DFT results

Mo₂SnSe₆ [Cm, monoclinic]
functional: BEEF-vdW
electronic density of states near the Fermi level (within about 0.4 eV): 0.329 states/eV per atom

Ti₄MnCo [P2/m, monoclinic]
functional: HSE
electronic density of states near the Fermi level (within about 0.4 eV): 0.697 states/eV per atom

TiCo₂NiSi₂ [Pmn2₁, orthorhombic]
functional: HSE
electronic density of states near the Fermi level (within about 0.4 eV): 0.437 states/eV per atom

Ta₂Nb₃C₄ [C2/m, monoclinic], neutral native niobium interstitial, supercell of 27 atoms
functional: GAM
electronic density of states near the Fermi level (within about 0.4 eV): 0.388 states/eV per atom

CaNi₂In₂ [I4/mmm, tetragonal]
functional: TM
electronic density of states near the Fermi level (within about 0.4 eV): 0.639 states/eV per atom

Sr₂IrPdO₆ [P-1, triclinic], neutral missing strontium atom, supercell of 30 atoms
functional: vdW-DF-cx
electronic density of states near the Fermi level (within about 0.4 eV): 0.531 states/eV per atom
spin polarisation in the vicinity of the Fermi level: 13.55 %
net magnetic moment of the simulation cell (spin only): 6.029 μ_B
max. atomic spin moment m_s: 0.909 μ_B

AgCu₂SbSe₄ [I-42m, tetragonal], bismuth substitutional on antimony, sublattice concentration 1/4
functional: BEEF-vdW
electronic density of states near the Fermi level (within about 0.4 eV): 0.382 states/eV per atom

Ca₂Pt₃Sb [R-3m, rhombohedral], neutral antimony antisite on the platinum site, supercell of 24 atoms
functional: optB88-vdW
electronic density of states near the Fermi level (within about 0.4 eV): 0.403 states/eV per atom

PtNb₂S₆, nanosheet
functional: GFN1-xTB (tight binding)
electronic density of states near the Fermi level (within about 0.4 eV): 0.354 states/eV per atom

ScIr₃B₂ [P6/mmm, hexagonal], magnesium substitutional on scandium, 25% Mg doping
functional: r²SCAN+SOC
remark: doubtful: the cells may differ in a second way, such as a distortion that only some of them made, so their differences needn't come from the stated change
electronic density of states near the Fermi level (within about 0.4 eV): 0.262 states/eV per atom

YTi2Rh2 [I4/mmm], neutral Ti-on-Rh antisite, 25-atom cell
functional: HSE
electronic density of states near the Fermi level (within about 0.4 eV): 0.731 states/eV per atom

Cs₄O₅At [I4, tetragonal], neutral missing cesium atom, supercell of 30 atoms
functional: r²SCAN
remark: doubtful: the average over energy may be far from the value at the Fermi level itself, and can even change the other way
electronic density of states near the Fermi level (within about 0.4 eV): 0.275 states/eV per atom

WVS₃Te [P3m1, trigonal], neutral missing vanadium atom (6-fold site), supercell of 36 atoms
functional: rVV10
electronic density of states near the Fermi level (within about 0.4 eV): 0.356 states/eV per atom
spin polarisation in the vicinity of the Fermi level: -12.61 %
net magnetic moment of the simulation cell (spin only): 2.415 μ_B
max. atomic spin moment m_s: 0.698 μ_B

Sr4SbP2 [I-42d], As substituting for Sb, 1 in 4
functional: r²SCAN+rVV10
electronic density of states near the Fermi level (within about 0.4 eV): 0.763 states/eV per atom

Y3Fe7Si2 [C2/m]
functional: r²SCAN
electronic density of states near the Fermi level (within about 0.4 eV): 0.548 states/eV per atom
spin polarisation in the vicinity of the Fermi level: -26.11 %
max. atomic spin moment m_s: 2.719 μ_B

corundum-type V2O3 [R-3c]
functional: GGA-PBEsol
electronic density of states near the Fermi level (within about 0.4 eV): 0.523 states/eV per atom
spin polarisation in the vicinity of the Fermi level: 21.56 %
max. atomic spin moment m_s: 0.805 μ_B
measured: ordered moment = 1.2 μB (for V)